DFT results

Crystal, Space group, Case, Method, Result
tetragonal AuMn7N2, P4/mmm, -, r2SCAN meta-GGA, largest atomic moment 4.22 μB; magnetisation 1.54 T; size of the spin polarisation at Fermi level 19 %; lead of parallel spins over the best other order -129 meV per magnetic atom
orthorhombic Bi2GeO5, Cmc21, (111) slab, r2SCAN+rVV10, surface energy 1.07 J/m2
tetragonal PbGa4Sb2Te, I-42m, (102) slab, r2SCAN+rVV10, surface energy 0.60 J/m2
trigonal Cu5Ni4, P-3m1, -, r2SCAN+rVV10, volume 10.9 Å³/atom
cubic GaPd3, Pm-3m, -, r2SCAN meta-GGA, shear modulus 42 GPa; Young's modulus 117 GPa
monoclinic Sc2GeTe4, C2/m, potassium dopant on a germanium site, "the study of a defect (r2SCAN+rVV10, against HSE06's band edges)", "defect's formation energy in mid-gap, under the growth that favours it 0.46 eV; defect's formation energy in mid-gap on its cheapest site, under the growth that favours it 0.46 eV"
monoclinic Ti2Si2O7, C2/m, -, PBE0, calculated least direct gap 3.99 eV; density 3.62 g/cm³; energy above competing phases 3 meV/atom
NaSmTe2, R-3m, -, "the study of doping limits (r2SCAN+rVV10, against HSE06's band edges)", n-type doping limit below the conduction-band bottom -0.50 eV; p-type doping limit above the valence-band top 0.09 eV; lower doping limit -0.50 eV
orthorhombic Co7O12As2, Imma, -, r2SCAN+U, magnetic moment 0.00 μB/atom
tetragonal PbTe2, I4/mcm, -, r2SCAN meta-GGA, shear modulus 16 GPa; Young's modulus 42 GPa
monoclinic Nb3HfC4, C2/m, (101) slab, r2SCAN meta-GGA, surface energy 1.68 J/m2
LuScRh2, Fm-3m, -, r2SCAN meta-GGA, calculated band gap 0.00 eV